Computed values

| Formula | Functional | Result |
|---|---|---|
| cubic CuI(110) on a rhombohedral Al2O3(0001) substrate | r2SCAN+rVV10 with HSE06 band edges | valence offset (film less substrate) 2.38 eV; conduction offset (film less substrate) -3.26 eV |
| Pnma NaMgF3(010) on I4/mmm Sr2TiO4(001) | r2SCAN+rVV10 with HSE06 band edges | valence offset (film less substrate) -3.85 eV; conduction offset (film less substrate) 2.22 eV |
| cubic MgAl2O4(111) on an orthorhombic ScAlN2(100) [wurtzite (11-20)] substrate | r2SCAN+rVV10 with HSE06 band edges | valence offset (film less substrate) -3.27 eV; conduction offset (film less substrate) -0.206 eV |
| tetragonal LaOCl(001) on a tetragonal Pb2ZrTiO6(110) [perovskite (100)] substrate | r2SCAN+rVV10 with HSE06 band edges | valence offset (film less substrate) -2.70 eV |
| orthorhombic YF3(010) on a cubic C(110) substrate | r2SCAN+rVV10 with HSE06 band edges | valence offset (film less substrate) -3.84 eV |
| tetragonal MgF2(100) on a zircon-type ZrSiO4(110) substrate, coincidence cell 2 | r2SCAN+rVV10 with HSE06 band edges | valence offset (film less substrate) -2.64 eV; conduction offset (film less substrate) 0.498 eV |
| cubic BAs(110) on a monoclinic As2Se3(010) substrate | r2SCAN+rVV10 with HSE06 band edges | valence offset (film less substrate) 0.589 eV; conduction offset (film less substrate) 0.379 eV |
| F-43m CuBr(110) on Pca21 Bi2MoO6(100) | r2SCAN+rVV10 with HSE06 band edges | valence offset (film less substrate) 2.01 eV; conduction offset (film less substrate) 1.16 eV |
| tetragonal BaO2(110) on an orthorhombic CaCl2(100) substrate | r2SCAN+rVV10 with HSE06 band edges | valence offset (film less substrate) 2.76 eV; conduction offset (film less substrate) -0.432 eV |
| orthorhombic MgGeN2(100) on a hexagonal ZnO(10-10) substrate, coincidence cell 2 | r2SCAN+rVV10 with HSE06 band edges | valence offset (film less substrate) 0.343 eV; conduction offset (film less substrate) 1.99 eV |
| I4/mmm RbAgO(110) on P63mc CdSe(10-10) | r2SCAN+rVV10 with HSE06 band edges | valence offset (film less substrate) 0.378 eV; conduction offset (film less substrate) 1.80 eV |
| cubic ZrO2(111) on a β-SiB3(110) substrate | r2SCAN+rVV10 with HSE06 band edges | valence offset (film less substrate) -3.65 eV; conduction offset (film less substrate) -0.845 eV |
| trirutile MgSb2O6(100) on a cubic GaN(110) substrate | r2SCAN+rVV10 with HSE06 band edges | valence offset (film less substrate) -1.02 eV; conduction offset (film less substrate) -0.747 eV |
| cubic ZnSe(110) on a cubic Cu3NbSe4(110) substrate | r2SCAN+rVV10 with HSE06 band edges | valence offset (film less substrate) -0.616 eV; conduction offset (film less substrate) -0.422 eV |
| rhombohedral InSe(0001) on a trigonal CaMg2As2(0001) substrate | r2SCAN+rVV10 with HSE06 band edges | valence offset (film less substrate) -1.43 eV; conduction offset (film less substrate) -2.15 eV |
| R-3c Ga2O3(0001) on F-43m InAs(111)A | r2SCAN+rVV10 with HSE06 band edges | valence offset (film less substrate) -3.36 eV; conduction offset (film less substrate) 0.982 eV |